homogeneous gas reaction in which VOCl3 and AlI3 swap ligands to yield VOCl2I and AlClI2 by collision-limit rate theory on r2SCAN-D4//ωB97X-D3(BJ) (remark: not checked against measurements; no saddle was found, and the real rate may be far lower) -> common logarithm of an upper bound on the second-order rate coefficient in cm³ molecule⁻¹ s⁻¹ at 100 °C in the infinite-pressure limit -9.7, common logarithm of an upper bound on the second-order rate coefficient in cm³ molecule⁻¹ s⁻¹ at 200 °C in the infinite-pressure limit -9.6, common logarithm of an upper bound on the second-order rate coefficient in cm³ molecule⁻¹ s⁻¹ at 300 °C in the infinite-pressure limit -9.6, common logarithm of an upper bound on the second-order rate coefficient in cm³ molecule⁻¹ s⁻¹ at 400 °C in the infinite-pressure limit -9.6
the gas-phase oxidative addition Ru(PhEt) + SiHCl3 → RuH(SiCl3)(PhEt), PhEt: ethylbenzene by collision theory for hard spheres 5 Å across (remark: not checked against measurements; no saddle was found, and the real rate may be far lower; needs a change of spin, so may be far slower; may be far slower at low pressure) -> common logarithm of an upper bound on the second-order rate constant in cm³/molecule/s (100 °C, singlet reaction path, infinite-pressure limit) -9.6, common logarithm of an upper bound on the second-order rate constant in cm³/molecule/s (200 °C, singlet reaction path, infinite-pressure limit) -9.6, common logarithm of an upper bound on the second-order rate constant in cm³/molecule/s (300 °C, singlet reaction path, infinite-pressure limit) -9.5, common logarithm of an upper bound on the second-order rate constant in cm³/molecule/s (400 °C, singlet reaction path, infinite-pressure limit) -9.5